## Ce1 Se8 Tl3 Y3 in R$\bar{3}$m
r²SCAN+rVV10 results
atomic volume: 30 Å³/atom